AgCuZnGeTe₄ [No. 82] by r²SCAN -> average DOS within approximately ±0.2 eV of the Fermi level 0.068 states/eV per atom
BaCa₃Te₄ [No. 123] by CAM-B3LYP+SOC (remark: without LO-TO splitting) -> highest optical phonon frequency at Γ 196 cm-1
HRhS2 [Pmn21] by r2SCAN+D3(BJ) -> softest optical mode frequency at q = 0 (negative if unstable) 98.69 cm-1
Cd3HgTe4 [R3m] by r2SCAN0 -> average volume per atom 34.7 Å^3/atom
MnCo₃Ga₂ [No. 10] by HSE (remark: doubtful: it relaxed to a cell whose proportions differ from the given one's by over 8%) -> average volume per atom 13.2 Å^3/atom
AgCuSn [No. 38] by LDA (remark: doubtful: it includes the strain energy of another functional's geometry) -> E_form 0.20 eV per atom
MgCdS₂ [No. 166] by HSE -> theoretical band gap 2.26 eV
CaPd₂P₄ [No. 139] by revTPSS (remark: doubtful: it includes the strain energy of another functional's geometry) -> E_form -0.51 eV per atom